{"compound": "4H-silicon carbide", "space_group": "P6₃mc, no. 186", "system": "Va_Si–Hᵢ complex, 4H polytype, charge 0, spin 3/2, on the hexagonal site of Si, about C3v symmetry, nucleus: H with 1 C at 1.11 Å, part of the defect, 2.54 Å from the atom with the most spin", "method": "r2SCAN on HSE06 geometries", "remark": "a state with opposed spins is lower; not HSE06's ground state", "isotropic ¹H hyperfine coupling a [MHz]": 4.62, "axial ¹H hyperfine coupling b (A∥ = a + 2b) [MHz]": 2.85, "net spin on the atom (in its Voronoi cell) [electrons]": 0.089}
{"compound": "sapphire (aluminium oxide)", "system": "F_O–Hᵢ complex, charge +1, spin 1/2, about C1 symmetry, nucleus: H with 2 Al at 1.93 to 2.02 Å, 5 O at 1.99 to 2.06 Å and 1 F at 2.01 Å, part of the defect and with the most spin", "method": "r2SCAN on HSE06 geometries", "remark": "this charge is never the stable one", "isotropic ¹H hyperfine coupling a [MHz]": 1426, "axial ¹H hyperfine coupling b (A∥ = a + 2b) [MHz]": 8.35, "net spin on the atom (in its Voronoi cell) [electrons]": 0.657}
{"compound": "sinoite (disilicon dinitride oxide)", "system": "B_Si–Hᵢ complex, charge -1, spin 1/2, about C1 symmetry, nucleus: H with 2 O at 2.29 to 2.49 Å and 2 N at 2.59 to 2.63 Å, part of the defect and with the most spin", "method": "DD-PBE0 on HSE06 geometries", "remark": "this charge is never the stable one", "isotropic ¹H hyperfine coupling a [MHz]": 1416, "axial ¹H hyperfine coupling b (A∥ = a + 2b) [MHz]": -1.66, "net spin on the atom (in its Voronoi cell) [electrons]": 0.858}
{"compound": "α-quartz SiO2", "space_group": "P3221", "system": "C on Si's site next to interstitial H, charge 0, spin 1/2, about C1 symmetry, nucleus: H with 1 O at 0.96 Å, part of the defect, 2.52 Å from the atom with the most spin", "method": "DFT-HSE06", "remark": "this charge is never the stable one", "isotropic ¹H hyperfine coupling a [MHz]": -0.15, "axial ¹H hyperfine coupling b (A∥ = a + 2b) [MHz]": 2.68, "net spin on the atom (in its Voronoi cell) [electrons]": 0.005}